First-principles data

Compound	Symmetry	Case	Functional	Remark	Result
zinc-blende gallium(III) phosphide	F-43m, cubic	B incorporated on the P sublattice (B_P), charge state -2	r2SCAN	-	on-site force constant of B (in any direction) 15.0 eV/Å²
Au_2/Si(100)-p(2×2), clean, asymmetric dimers	-	lowest-energy 3D or upright configuration	r2SCAN+rVV10	the heaped form may be barely stable, or a saddle	shortest Au-Au distance within the cluster 2.52 Å; shortest distance to a surface Si atom 2.26 Å; net Bader charge on the cluster -0.79 e; net Hirshfeld spin moment on the cluster 0.0 μB; adhesion energy against the free cluster frozen in this shape (positive if bound) 2.50 eV
freestanding HfO2 membrane with (111) faces and 3 cation layers, derived from the monoclinic P21/c polymorph	-	H2O coverage of 4 per 49 Å² on each side	one-shot HSE06 on r2SCAN+rVV10 orbitals and geometries	not checked against measurements; sensitive to the arrangement of H	change in ionisation energy from the bare film (from the bulk band edge, mean of both faces) -1.09 eV
Mg substituting for Ga, with H added, near the a-Al2O3/a-InGa3Zn2O8 interface	-	2.3 Å into the a-InGa3Zn2O8 from interface 1	r2SCAN	one site in one model; not checked against measurements	passivation reaction energy (negative if exothermic) exchanging atoms with H2 molecules (Fermi level at mid-gap of amorphous InGa3Zn2O8) -1.95 eV
isolated neutral Ar–Pb diatomic system	-	lowest electronic state found, relative to the separated-atom limit	scalar-relativistic LDA	not checked against measurements; lacks spin-orbit coupling, which matters here	interaction energy (1 Å apart) 178.8 eV; interaction energy (1.1 Å apart) 120.4 eV; interaction energy (1.2 Å apart) 82.16 eV; interaction energy (1.3 Å apart) 56.40 eV; interaction energy (1.4 Å apart) 38.78 eV; interaction energy (1.5 Å apart) 26.65 eV
OH-terminated α-cristobalite SiO2(101) (4.9 single silanols/nm²)	-	etch step (*O)3Si(OH) + HBr(g) → (*O)3SiBr + H2O(g) (HBr replacing OH), in-plane supercell area: 1.63 nm2	transition-state theory on rev-vdW-DF2//r2SCAN+rVV10	r2SCAN+rVV10 missed its lab check on barriers	log10 of the rate of crossing the barrier in s⁻¹ (from the gas at 1 Torr, per free site, 25 °C) -11.4; log10 of the rate of crossing the barrier in s⁻¹ (from the gas at 1 Torr, per free site, 250 °C) -5.5; log10 of the rate of crossing the barrier in s⁻¹ (from the gas at 1 Torr, per free site, 600 °C) -2.3; log10 of the rate constant of crossing the barrier in s⁻¹ (from the adsorbed state, 25 °C) -6.6; log10 of the rate constant of crossing the barrier in s⁻¹ (from the adsorbed state, 250 °C) 1.7; log10 of the rate constant of crossing the barrier in s⁻¹ (from the adsorbed state, 600 °C) 6.1
Ru (ruthenium metal)	P6_3/mmc, hexagonal	step running along [-12-10] that results from misorientation towards (0001) on the (10-11) surface, average over 9-fold coordinated Ru atoms (cutoff 3.15 Å) on the unreconstructed (20-23) vicinal surface, monolayer-high steps, 10.8 Å wide terraces with closely spaced top two planes, PBEsol minimum-energy edge termination with 7-fold coordinated Ru as its least coordinated atom	PBEsol	-	outward displacement from the bulk site (normal to the vicinal surface) -0.04 Å; mean change in its bond lengths from the bulk -0.9 %; centre of its occupied d states (relative to the Fermi level) -2.75 eV
acid dissociation [Ru(HO2)2(H2O)4]⁺ ⇌ [Ru(HO2)2(OH)(H2O)3] + H⁺ in water	-	ligand, in any protonation state: peroxide	r2SCAN-D4/SMD//B3LYP-D4 with 12 explicit outer waters	the same calculation in ωB97M-V/SMD missed its lab check; the method's mean absolute error on like measurements is 2.6 log units	pKa at 25 °C 5.1
interstitial H in amorphous InGaZnO4 (cooled at 270 K/ps)	-	charge -1, with H bonded to In at 1.76 Å, and 2.50 Å from the nearest O	r2SCAN	a learned potential made the glass; this method's wavenumbers just missed their lab check	highest harmonic wavenumber of H 1647 cm-1; Bader charge of H -0.37 e
surface reaction BF(ads) → B(ads) + F(ads) on Mo(321)	-	-	rev-vdW-DF2	this method missed its lab check	activation barrier from the adsorbed reactant 0.63 eV
V_O defect in amorphous In-Ga-Zn oxide, In/Ga/Zn = 1/1/2	-	realization no. 1 of the 162-atom cell	HSE06 (relaxed in HSE06) + transition-state theory with r2SCAN prefactors	a learned potential made the glass; not checked against measurements; corrected for the glass's own relaxation	log10 of the defect's diffusivity in cm²/s (charge +2, at 100 °C) -18.5; log10 of the defect's diffusivity in cm²/s (charge +2, at 200 °C) -15.0; log10 of the defect's diffusivity in cm²/s (charge +2, at 300 °C) -12.9; log10 of the defect's diffusivity in cm²/s (charge +2, at 400 °C) -11.4
Ir	Fm-3m	kink in the B step (close-packed, with a triangular microfacet) on the (111) surface, unreconstructed, from the vicinal (13 15 7) surface with kinks 9.5 Å apart and terraces 7.8 Å wide	RPBE on rescaled PBEsol geometries	the same calculation in r2SCAN+rVV10 missed its lab check; not converged with the slab's thickness or the k-mesh	kink formation energy 304 meV; mean distance between thermal kinks (estimated at 25 °C for independent kinks) 19000 nm; mean distance between thermal kinks (estimated at 200 °C for independent kinks) 240 nm; mean distance between thermal kinks (estimated at 400 °C for independent kinks) 26 nm
NiAl (nickel monoaluminide)	Pm-3m, cubic	Ga incorporated on the Ni sublattice (Ga_Ni)	RPBE	not checked against measurements	formation energy relative to that of Ga's most stable site (extreme Ni-rich limit, where a native defect costs no energy) 2.16 eV; formation energy relative to that of Ga's most stable site (extreme Al-rich limit, where a native defect costs no energy) 0.35 eV; formation energy relative to that of Ga's most stable site (chemical potentials midway between their two extremes) 1.26 eV
amorphous SiBCN with 8% H (modelled as Si28B24N54C8H10)	-	reaction Si-C + H2O → Si-OH + H-C of one molecule with one Si-C bond, at one 1.9 Å bond picked as typical, with the attacked Si bonded to 2 N and 2 C, and the leaving C to 2 B and 2 Si at angles of 95°, 115° and 130° to the bond, with the molecule beside it, before it reacts	r2SCAN+rVV10	the glass is a bond-switching model	Bader charge of the attacked Si 2.89 e; Bader charge of the leaving C -2.62 e; Bader charge of the molecule's O -1.29 e; Bader charge of the transferred H 0.62 e
gaseous tris(N,N'-diisopropylformamidinato)yttrium (Y(iPr-fmd)3)	-	C atom (bonded to H, N and 2 C; one of 6 alike), free molecule	RPBE ΔSCF on r2SCAN+rVV10 geometries	its lab check passed, but lacked some of these elements	core-level C 1s binding energy (from the vacuum level, calibrated to one measured line) 290.82 eV; core-level C 1s binding-energy shift (relative to C bonded to 4 H in gaseous CH4) -0.02 eV
2H-MoS2	P63/mmc	I on S's site, with the pure elements as reservoirs	HSE06	not checked against measurements	formation energy with Fermi level in mid gap 2.33 eV; most stable charge with Fermi level in mid gap 1 e; formation energy with Fermi level at valence band top (charge +1) 1.60 eV; formation energy with Fermi level at valence band top (charge 0) 2.54 eV; formation energy with Fermi level at valence band top (charge -1) 3.93 eV
In2O3 in the amorphous phase	-	In atom (bonded to 6 O at 2.12 to 2.34 Å), defect-free, melt-quenched sample 3	LAK on r2SCAN geometries	such values missed their lab check, which had only other elements; a learned potential made the glass	quadrupole coupling C_Q of ¹¹⁵In 185 MHz
a 4-atom Pt cluster on bare TiN(111), ending in Ti	-	unreacted with the surface	r2SCAN+rVV10	this method missed its lab check; a larger cell may hold a lower, longer shape; the slab's magnetism may be an artefact	energy of the heaped or upright form less the flat-lying form 3.02 eV
an isolated pair of neutral Na and La atoms	-	lowest electronic state found, relative to the separate atoms	scalar-relativistic r2SCAN	not checked against measurements	interaction energy (0.2 Å apart) 10774.7 eV; interaction energy (0.25 Å apart) 6638.7 eV; interaction energy (0.3 Å apart) 4407.2 eV; interaction energy (0.35 Å apart) 3040.8 eV; interaction energy (0.4 Å apart) 2137.0 eV; interaction energy (0.45 Å apart) 1540.8 eV
bare W(110)	-	reaction HfCl4 → HfCl3* + Cl* at a full inhibitor layer of ethanol (bound by EtOH → C2H5O* + ½ H2; 6.7 per nm²), 1.48 nm² cell, gas at 10 Pa	transition-state theory on r2SCAN+rVV10	not checked against measurements; a product has no bond to the surface, and might desorb; from a constrained structure, not a true saddle; includes a rearrangement of the surface; the inhibitors move aside, over an unknown barrier; the top may be a constrained point on the way into the layer; with estimated vibrations	log10 of the reverse rate constant in s⁻¹ (250 °C) -4.8
Sn-doped t-Hf0.5Zr0.5O2 (P42/nmc, 6.25% Sn on cation sites)	-	fully relaxed, single Hf15Zr15Sn2O64 SQS	r2SCAN+rVV10	not checked against measurements	computed band gap (counting any defect levels) 4.6 eV
rutile TiO2	P42/mnm	Hf on Ti's site, charge 0, atom: O with 2 Ti at 1.94 to 1.95 Å and 1 Hf at 2.05 Å, 2.1 Å from the defect	PBEsol ΔSCF on r2SCAN geometries	such values missed their lab check	core-level O 1s binding-energy shift (relative to the perfect crystal) 0.05 eV
gaseous GeClBr⁻	-	doublet, anion of: bromochlorogermylene	ωB97X-D3(BJ)	-	Hirshfeld charge on the Ge atom -0.21 e; Hirshfeld charge on the Cl atom -0.39 e; Hirshfeld charge on the Br atom -0.41 e; Hirshfeld spin population on the Ge atom 0.85; Hirshfeld spin population on the Cl atom 0.07; Hirshfeld spin population on the Br atom 0.07
OH⁻-induced cleavage in water of the Si-Si bond in the SiF-Si dimer of a silicon cluster model (a nine-atom Si(100) cage plus H caps)	-	associative pathway, 3 additional explicit waters, etchant concentration 1 mol/L	PBE0-D3(BJ)/SMD//B3LYP-D4	this method missed its lab check	Gibbs energy of the product complex relative to the separated reactants (25 °C) -89.0 kJ/mol